First-principles data

We ran r2SCAN+rVV10 with HSE06 band edges on a P2₁/c As₂Se₃(010)/F4̄3m BN(110) stack and found that its valence band discontinuity ΔEv (positive if higher in the film) is 2.00 eV and its conduction band discontinuity ΔEc (positive if higher in the film) is -1.83 eV.
We ran r2SCAN+rVV10 on Cu(001) on top of baddeleyite-type HfO₂(1̄11) (remark: this method failed a lab check: a work of adhesion's change between two substrates) and found that its W_sep is 1.09 J m⁻², its work of adhesion (limited to the metal's work of cohesion) is 1.09 J m⁻² and its Young contact angle θY is 117 deg.
When a Pnma Rb₂ZnCl₄(001)/Aea2 Si₂CN₄(100) stack is calculated with r2SCAN+rVV10 with HSE06 band edges, the valence band discontinuity ΔEv (positive if higher in the film) is -1.66 eV and the conduction band discontinuity ΔEc (positive if higher in the film) is -1.46 eV.
We ran r2SCAN+rVV10 on Pm-3m LaB6(111) on Fm-3m TiN(100) and found that its W_sep is 1.13 J m⁻², its shortest interfacial contact distance is 1.62 Å and its contact potential difference (CPD) is 1.05 eV.
When the interface of Ge₀.₀₆₂₅Si₀.₉₃₇₅ with Si grown on Si(001) is calculated with HSE06 + SOC, the conduction band discontinuity ΔEc (positive if higher in the second layer) is -0.0164 eV, the valence band discontinuity ΔEv (positive if higher in the first layer) is 0.0662 eV, the calculated band gap Eg of the first layer is 1.07 eV and the calculated band gap Eg of the second layer is 1.12 eV.
We ran r²SCAN on the (101) surface of chalcopyrite BeSiAs₂ [I4̄2d, no. 122] and found that its E_surf is 1.07 J m⁻².
We ran r2SCAN+rVV10 with HSE06 band edges on monolayer GaS on Ag(111) (remark: this method failed a lab check: a barrier's change between two contacts, against spectra) and found that its n-type barrier height is 0.486 eV and its p-type barrier height is 2.79 eV.
We ran r2SCAN+rVV10 with HSE06 band edges on a Cmcm CaPtO₃(110)/P4₂/nmc HfO₂(100) stack and found that its valence band discontinuity ΔEv (positive if higher in the film) is 1.46 eV and its conduction band discontinuity ΔEc (positive if higher in the film) is -1.74 eV.
We ran HSE06 + SOC on In0.0625Al0.25Ga0.6875As/In0.125Ga0.875As0.75P0.25 on In0.125Al0.875As(001) and found that its conduction band discontinuity ΔEc (positive if higher in the second layer) is -0.144 eV, its valence band discontinuity ΔEv (positive if higher in the first layer) is -0.0722 eV, its calculated band gap Eg of the first layer is 1.44 eV and its calculated band gap Eg of the second layer is 1.22 eV.
We ran r²SCAN on the (213̄1) surface of La₂Ni₁₆Ga [R3m, no. 160] and found that its E_surf is 1.92 J m⁻².
We ran r2SCAN+rVV10 with HSE06 band edges on CuAu(101) on top of Sc₂Si₂O₇(111) and found that its n-type barrier height is 2.26 eV.
When Pm-3m YbIn(110) on I41/amd TiO2(101) is calculated with r2SCAN+rVV10 with HSE06 band edges (remark: this method failed a lab check: a barrier's change between two metals on one substrate), the n-type barrier height is 0.0769 eV and the p-type barrier height is 3.52 eV.
When ZrS2 on Mo0.25W0.75Te2 is calculated with r2SCAN+rVV10 with HSE06 band edges (remark: unreliable, as it has next to no gap; this method failed a lab check: barrier for holes), the valence band discontinuity ΔEv (positive if higher in the bottom layer) is 1.93 eV.
We ran r²SCAN on the a-Al₂O₃–Au₃Sn interface (remark: a learned potential made the glass) and found that its vacuum WF of the gate electrode with the dielectric removed is 4.58 eV and its W_sep (unrelaxed) is 0.625 J m⁻².
When NiTeO4 [P21/c] is calculated with r2SCAN+U, the density is 6.29 g/cm3 and the formation energy with respect to competing phases is -55 meV atom⁻¹.
When a Fm3̄m Al(110)/Pnma LaYO₃(100) Schottky contact, fit 2 is calculated with r2SCAN+rVV10 with HSE06 band edges (remark: this method failed a lab check: a barrier's change between two metals on one substrate), the n-type barrier height is 1.96 eV and the p-type barrier height is 4.39 eV.
When Fm3̄m Au(111)/I4/mmm Ca₂ZnN₂(001) is calculated with r2SCAN+rVV10, the shortest interfacial contact distance is 3.06 Å and the interface dipole barrier is 2.97 eV.
We ran r2SCAN+rVV10 with HSE06 band edges on Imma Zn2SnO4(100) [spinel (110)] on C2/c SrAl4O7(001) and found that its valence band discontinuity ΔEv (positive if higher in the film) is 0.313 eV and its conduction band discontinuity ΔEc (positive if higher in the film) is -2.46 eV.
When P3̄m1 CaCd₂As₂(0001)/Fm3̄m MgSe(100) is calculated with r2SCAN+rVV10, the W_sep is 0.608 J m⁻², the shortest interfacial contact distance is 2.79 Å and the interface dipole barrier is 0.182 eV.
We ran r2SCAN+rVV10 on monolayer HfS2 on Ru(0001) and found that its Wad (unrelaxed) is 1.64 J m⁻², its out-of-plane spacing between the 2D layer and the electrode is 2.11 Å, its work function Φ of the contact is 5.07 eV and its shift of the vacuum level caused by the 2D overlayer is 0.0185 eV.
When an I4/mmm Pt₂Si(101)/Fm3̄m BaF₂(110) Schottky contact, fit 2 is calculated with r2SCAN+rVV10 with HSE06 band edges (remark: this method failed a lab check: a barrier's change between two metals on one substrate), the n-type barrier height is 4.04 eV and the p-type barrier height is 4.80 eV.
When P6/mmm LaCu₂(101̄1)/Fm3̄m TaN(100), fit 2 is calculated with r2SCAN+rVV10, the W_sep is 1.91 J m⁻², the shortest interfacial contact distance is 2.12 Å and the contact potential difference (CPD) is -0.257 eV.
When P21/c La2Si2O7(001) on P63mc CdBr2(0001) [4H polytype] is calculated with r2SCAN+rVV10 with HSE06 band edges, the valence band discontinuity ΔEv (positive if higher in the film) is 0.369 eV and the conduction band discontinuity ΔEc (positive if higher in the film) is 3.43 eV.
We ran r2SCAN+rVV10 on P42/mnm TiO2(110) on P42/mnm MgF2(110) and found that its W_sep is 1.74 J m⁻², its shortest interfacial contact distance is 2.03 Å and its interface dipole barrier is -0.421 eV.
We ran r2SCAN+rVV10 with HSE06 band edges on a Fm3̄m Pt(111)/I4₁/amd GdVO₄(100) Schottky contact (remark: this method failed a lab check: a barrier's change between two metals on one substrate; 4f levels left out) and found that its n-type barrier height is 1.12 eV and its p-type barrier height is 3.34 eV.
When Fm-3m Ag(110) on P-62m CaAgP(10-10) is calculated with r2SCAN+rVV10 with HSE06 band edges (remark: this method failed a lab check: a barrier's change between two metals on one substrate), the n-type barrier height is 0.112 eV and the p-type barrier height is 0.0301 eV.
When Cm ScAl₃N₄(010) [wurtzite (11-20)]/Pnma GeS(100), fit 2 is calculated with r2SCAN+rVV10, the W_sep is 1.14 J m⁻², the shortest interfacial contact distance is 1.92 Å and the interface dipole barrier is -1.08 eV.
When I4₁/a SrAu₂O₄(110)/P4̄m2 AlInP₂(100) [zincblende (110)] is calculated with r2SCAN+rVV10, the W_sep is 2.61 J m⁻², the shortest interfacial contact distance is 1.56 Å and the interface dipole barrier is 0.286 eV.
When P4/mcc TaTe₄(100)/P6̄m2 MoP(101̄0) is calculated with r2SCAN+rVV10, the W_sep is 0.539 J m⁻², the shortest interfacial contact distance is 2.68 Å and the contact potential difference (CPD) is -0.601 eV.
When Fm3̄m TaC(100)/I4̄2d AgAlTe₂(103) is calculated with r2SCAN+rVV10 (remark: this method failed a lab check: work of separation), the W_sep is 0.788 J m⁻².
We ran r2SCAN+rVV10 with HSE06 band edges on P-6m2 NbN(10-10) on Fm-3m Cs2PtCl6(100) (remark: this method failed a lab check: a barrier's change between two metals on one substrate) and found that its n-type barrier height is 2.13 eV and its p-type barrier height is 1.03 eV.
When Fm3̄m Ag(111)/Pnna SnWO₄(010) is calculated with r2SCAN+rVV10, the shortest interfacial contact distance is 2.85 Å and the interface dipole barrier is 0.590 eV.